Ge/Si(001) heterojunction with S on an interfacial Ge or Si site, sheet concentration of 1.69×10¹⁴ atoms/cm²
functional: r²SCAN
energy on the substitutional site in the interior of Si relative to the main interface site: -0.01 eV
E(Si site, 6th atomic layer of Si) − E(main interface site): -0.01 eV
energy difference ΔE (substitutional site in the 3rd Si atomic plane minus main interfacial site): 0.00 eV
relative energy (Si site in the 2nd Si atomic layer vs. main interface site): 0.09 eV
relative energy (Ge site in the 2nd Ge atomic layer vs. main interface site): 0.08 eV
energy on the substitutional site in the interior of Ge relative to the main interface site: 0.09 eV

In substituting for Ge or Si at the SiO2/Si0.5Ge0.5(001) interface, sheet concentration of 1.62×10¹⁴ atoms/cm²
functional: r²SCAN
remark: energies inside the insulator are largely the cost of charging the slab; an idealized interface; this method failed its lab check
relative energy when substituting for Si in the first Si0.5Ge0.5 atomic layer (main interface site = 0): 1.09 eV
site energy when replacing silicon in the interior of SiO2, with the main interface site taken as zero: 5.64 eV
energy difference, bulk interstitial in SiO2 minus principal interface site: 1.67 eV

F interstitial at the 4H-SiC(0001)/SiO2 interface, sheet concentration of 1.74×10¹⁴ atoms/cm²
functional: HSE
remark: a nearly equal site gives another shift; energies inside the oxide are probably several eV too high; an idealized interface; this method failed its lab check
interstitial impurity energy in bulk 4H-SiC relative to the main interface site: 3.03 eV
energy of an interstitial at the interface relative to the main interface site: 0.00 eV
energy difference, bulk interstitial in SiO2 minus principal interface site: 0.49 eV

TiGe2(010)/Ge(001) interface with S substituted for Ge, sheet concentration of 1.24×10¹⁴ atoms/cm²
functional: r²SCAN
remark: the contact is strongly strained; an idealized interface; this method failed its lab check
energy on the substitutional site in the interior of Ge relative to the main interface site: 3.19 eV
energy change on moving the dopant from the main interface site to the Ge lattice site in the seventh atomic layer on the Ge side: 3.03 eV
energy difference ΔE (substitutional site in the 3rd Ge atomic plane minus main interfacial site): 2.04 eV
energy change on moving the impurity from the main interface site to a substitutional site in the first germanium atomic layer: 0.71 eV
relative energy when substituting for Ge in the first TiGe2 atomic layer (main interface site = 0): 0.00 eV
ΔE (substituting for Ge in TiGe2 atomic layer 2, relative to the main interface site): 0.17 eV

In in place of Al or Ga at the interface of AlAs on GaAs(001), 1.56×10¹⁴ per cm²
functional: r²SCAN
site energy when replacing gallium in the interior of GaAs, with the main interface site taken as zero: 0.05 eV
energy on the Ga site in the eighth atomic layer of GaAs relative to the main interface site: 0.05 eV
energy with respect to the main interfacial site when substituting for gallium in the fourth atomic layer of GaAs: 0.06 eV
ΔE (substituting for Ga in GaAs atomic layer 2, relative to the main interface site): 0.02 eV
relative energy when substituting for Al in the first AlAs atomic layer (main interface site = 0): 0.00 eV
site energy when replacing aluminum in the interior of AlAs, with the main interface site taken as zero: -0.01 eV

ScSi(010)/Si(001) interface with Ga substituted for Si, sheet concentration of 1.69×10¹⁴ atoms/cm²
functional: r²SCAN
remark: a lone dopant may differ; an idealized interface; this method failed its lab check
site energy when replacing silicon in the interior of ScSi, with the main interface site taken as zero: 0.76 eV

P_Si at the NiSi(001)/Si(001) interface, sheet concentration of 1.12×10¹⁴ atoms/cm²
functional: HSE
remark: the contact is strongly strained; an idealized interface; the same calculation in r2SCAN failed its lab check
energy on the substitutional site in the interior of Si relative to the main interface site: 0.98 eV
energy difference ΔE (substitutional site in the 3rd Si atomic plane minus main interfacial site): 0.14 eV
relative energy (Si site in the 2nd Si atomic layer vs. main interface site): -0.02 eV
energy change on moving the impurity from the main interface site to a substitutional site in the first silicon atomic layer: 0.00 eV
site energy when replacing silicon in the interior of NiSi, with the main interface site taken as zero: 0.96 eV

InAs/GaSb(001) heterojunction with an interfacial H interstitial, sheet concentration of 1.33×10¹⁴ atoms/cm²
functional: r²SCAN
energy difference, bulk interstitial in GaSb minus principal interface site: 0.02 eV
energy of an interstitial at the interface relative to the main interface site: 0.00 eV
energy difference, bulk interstitial in InAs minus principal interface site: 0.06 eV